Simulation summary

Compound & Symmetry & System & Theory & Remark & Result \\
\hline
Ca₂CuPd₂ & - & film, in (100) orientation,, ~7 Å thick, indexed on the ordered crystal's axes, outermost Ca replaced by Ba & PBEsol & - & avg. NN distance rNN 2.657 Å; geometric thickness (center to center of the outermost atoms) 7.172 Å; substituent–host NN distance in the slab 2.989 Å \\
Cu₂Ni₃Ru₂ (112̄0) surface & R3̄m & 6.5 Å thick layer & r2SCAN & - & avg. NN distance rNN 2.410 Å; extent of the slab's atomic coordinates along the surface normal 5.103 Å; shortest interatomic distance 2.325 Å \\
MnO₅Se₂ (001) surface & C2/c & 7.6 Å thick layer & HSE06 & - & avg. NN distance rNN 1.733 Å; extent of the slab's atomic coordinates along the surface normal 6.758 Å; shortest interatomic distance 1.644 Å \\
AlCu₅ & - & film, in (101̄0) orientation,, approximately 8 Å in thickness, {11-20}-oriented in the parent hexagonal frame, silver in place of the outermost copper & PBEsol & - & avg. NN distance rNN 2.542 Å; geometric thickness (center to center of the outermost atoms) 6.991 Å; substituent–host NN distance in the slab 2.603 Å \\
Ba2ZnAsSb & P21/m & (100) surface, 14.9 Å film & HSE06 & - & avg. NN distance rNN 2.779 Å; extent of the slab's atomic coordinates along the surface normal 12.98 Å; shortest interatomic distance 2.379 Å \\
IrPt3Sb8 & R-3 & (0001) surface, 11.2 Å film & r2SCAN & - & avg. NN distance rNN 2.670 Å; extent of the slab's atomic coordinates along the surface normal 9.671 Å; shortest interatomic distance 2.642 Å \\
BaCl₂O₆ (010) surface & Fdd2 & 10.0 Å thick layer & HSE06 & - & avg. NN distance rNN 1.615 Å; extent of the slab's atomic coordinates along the surface normal 9.645 Å; shortest interatomic distance 1.457 Å \\
strontium phosphide (101̄0) surface & P3̄m1 & 13.2 Å thick layer & PBEsol & - & avg. NN distance rNN 2.977 Å; extent of the slab's atomic coordinates along the surface normal 11.67 Å; shortest interatomic distance 2.929 Å \\
CCaPRu₂ (100) surface & Cmcm & 7.5 Å thick layer & r2SCAN & - & avg. NN distance rNN 2.098 Å; extent of the slab's atomic coordinates along the surface normal 5.895 Å; shortest interatomic distance 1.814 Å \\
AlSc₂Zn₂ (100) surface & P4/mbm & 10.1 Å thick layer & r2SCAN & - & avg. NN distance rNN 2.646 Å; extent of the slab's atomic coordinates along the surface normal 8.737 Å; shortest interatomic distance 2.476 Å \\
Ca₃Sr₄ & - & film, in (110) orientation,, film thickness ~10 Å, {110}-oriented with respect to the parent cubic axes, Sc in place of the outermost Ca & PBEsol & - & avg. NN distance rNN 3.468 Å; geometric thickness (center to center of the outermost atoms) 6.635 Å; substituent–host NN distance in the slab 3.291 Å \\
BaGePd₂ (112̄0) surface & R3̄m & 6.5 Å thick layer & r2SCAN & - & avg. NN distance rNN 2.685 Å; extent of the slab's atomic coordinates along the surface normal 4.814 Å; shortest interatomic distance 2.496 Å \\
CaGePt (100) surface & Imm2 & 4.3 Å thick layer & r2SCAN & - & avg. NN distance rNN 2.618 Å; extent of the slab's atomic coordinates along the surface normal 2.796 Å; shortest interatomic distance 2.466 Å \\
Ta6Ni7 & R-3m & (10-11) surface, 8.2 Å film & r2SCAN & - & avg. NN distance rNN 2.501 Å; extent of the slab's atomic coordinates along the surface normal 7.463 Å; shortest interatomic distance 2.366 Å \\
M-fergusonite lutetium niobate (110) surface & - & 14.0 Å thick layer & HSE06 & - & avg. NN distance rNN 1.929 Å; extent of the slab's atomic coordinates along the surface normal 13.24 Å; shortest interatomic distance 1.820 Å \\
Cl₂Se₂Zr & C2/m & two-dimensional (2D) nanosheet, 1L & HSE06+D3 & - & avg. NN distance rNN 2.461 Å; geometric thickness (center to center of the outermost atoms) 4.256 Å; lattice parameter along the a axis 6.493 Å; lattice constant b 12.18 Å \\
TaNb11 & - & (001) film, about 15 Å thick, with Ti for the outermost Nb & PBEsol & - & avg. NN distance rNN 2.779 Å; geometric thickness (center to center of the outermost atoms) 12.81 Å; substituent–host NN distance in the slab 2.725 Å \\
yttrium tantalate (110) surface & Pmn2₁ & 9.7 Å thick layer & HSE06 & doubtful: the cells may differ in a second way, such as a distortion that only some of them made, so their differences needn't come from the stated change & avg. NN distance rNN 1.981 Å; shortest interatomic distance 1.823 Å \\
Hf2Au3 & P4/nmm & (100) surface, 5.3 Å film & r2SCAN & - & avg. NN distance rNN 2.786 Å; extent of the slab's atomic coordinates along the surface normal 3.499 Å; shortest interatomic distance 2.762 Å \\
Cd5SSe2Te2 & Cm & (010) surface, 4.4 Å film & HSE06 & - & avg. NN distance rNN 2.575 Å; extent of the slab's atomic coordinates along the surface normal 3.319 Å; shortest interatomic distance 2.461 Å \\
Hf2Zn & I4/mmm & (100) surface, 8.0 Å film & r2SCAN & - & avg. NN distance rNN 2.853 Å; extent of the slab's atomic coordinates along the surface normal 6.356 Å; shortest interatomic distance 2.834 Å \\
AsHgP (112̄0) surface & R3m & 8.7 Å thick layer & PBEsol & - & avg. NN distance rNN 2.474 Å; extent of the slab's atomic coordinates along the surface normal 7.382 Å; shortest interatomic distance 2.278 Å \\
Br₃INa (001) surface & P1̄ & 16.1 Å thick layer & PBEsol & - & avg. NN distance rNN 2.684 Å; extent of the slab's atomic coordinates along the surface normal 15.79 Å; shortest interatomic distance 2.481 Å \\
CoInNi₂Sb (112̄0) surface & P6̄m2 & 4.1 Å thick layer & r2SCAN & - & avg. NN distance rNN 2.463 Å; extent of the slab's atomic coordinates along the surface normal 2.554 Å; shortest interatomic distance 2.433 Å \\